Calculated properties

crystal; space group; case; functional; remark; result
BaRe2Os2Si4; C2/m, no. 12; -; BEEF-vdW; -; "density 10.32 g/cm³; energy above competing phases 141 meV/atom; states at Fermi level 0.46 per eV per atom"
Tb4FeCr3O12; P2/m; -; HSE06; 4f levels left out; calculated band gap 2.91 eV
La3Ag; R-3c, no. 167; -; a learned potential, harmonic, on a structure that the potential relaxed and DFT didn't; -; "lowest optical phonon at Γ (negative if imaginary) by a learned potential 26 cm⁻¹; highest phonon at Γ without the LO shift by a learned potential 126 cm⁻¹; lowest phonon among the waves that double the cell (negative if imaginary) by a learned potential -11 cm⁻¹; most imaginary phonon (negative, or 0 if there is none) by a learned potential -11 cm⁻¹; top of the phonon spectrum by a learned potential 126 cm⁻¹"
KLaCu2B2S6; P1, no. 1; -; HSE06; -; magnetic moment 0.00 μB/atom
Be5Se4S; I-4m2, no. 119; temperature: 300; Boltzmann equation in PET-MAD, on a structure that the potential relaxed and DFT didn't; -; "mean lattice thermal conductivity at 300 K by the Boltzmann equation in a learned potential 65.90 W/(m K); lattice thermal conductivity in its best direction at 300 K by the Boltzmann equation in a learned potential 75.68 W/(m K); lattice thermal conductivity in its worst direction at 300 K by the Boltzmann equation in a learned potential 46.33 W/(m K); ratio of the best direction's lattice thermal conductivity to the worst's at 300 K by the Boltzmann equation in a learned potential 1.63; mean lattice thermal conductivity with one isotope of each element at 300 K by the Boltzmann equation in a learned potential 103.71 W/(m K); mean width of the phonons, as a share of their frequency, at 300 K by the Boltzmann equation in a learned potential 0.22 %"
Cs4FeRuO6; P2/c, no. 13; -; HSE06; without scattering by spins; "lattice thermal conductivity along a at 300 K by the Boltzmann equation in HSE06 0.45 W/(m K); lattice thermal conductivity along b at 300 K by the Boltzmann equation in HSE06 0.38 W/(m K); lattice thermal conductivity along c at 300 K by the Boltzmann equation in HSE06 0.88 W/(m K); mean lattice thermal conductivity with one isotope of each element at 300 K by the Boltzmann equation in HSE06 0.57 W/(m K); lattice thermal conductivity in its best direction at 300 K by the Boltzmann equation in HSE06 0.88 W/(m K)"
Ca3Mg2Al4Si4As2; C2/m; -; r2SCAN; -; calculated least direct gap 0.86 eV
BiCuOSe; P4/nmm; (101) surface; r²SCAN+rVV10; -; surface energy 0.69 J/m2
Ti2Te2S; R-3m, no. 166; (0001) slab; r²SCAN+rVV10; -; surface energy 0.18 J/m2
sodium lutetium fluoride (NaLuF4); C2/m, no. 12; -; r2SCAN; -; "density 5.92 g/cm³; cohesive energy 5.41 eV/atom"
Mg2Ti3O8; Pmn21, no. 31; -; r²SCANh; -; "calculated least direct gap 4.37 eV; density 3.79 g/cm³; energy above competing phases 35 meV/atom"
NaPtAlO4; Imma; -; HSE06; -; "highest vibration at Γ, without the longitudinal shift, in HSE06 681 cm⁻¹; strength of the strongest infrared line in HSE06 948 km/mol per formula unit; strength per volume of all the infrared lines in HSE06 50.79 km/mol per Å³; share of the strongest infrared line in the strength of all, in HSE06 24 %; frequency of the strongest infrared line in HSE06 503 cm⁻¹"
Sr2HgTaO6; P-1, no. 2; -; r²SCAN+D3; the magnetic order is undecided; "largest atomic moment 0.19 μB; magnetisation 0.07 T; size of the spin polarisation at Fermi level 36 %; lead of parallel spins over the best other order 0.0 meV per magnetic atom"
BiTa7O19; P-6c2; -; r2SCAN; -; magnetic moment 0.00 μB/atom
Hf3TlC2; P63/mmc; -; r2SCAN; -; resistivity at 300 K 16.5 μΩ cm
TlBaMg3V3O12; C2/c, no. 15; -; r2SCAN; -; formation energy -2.74 eV/atom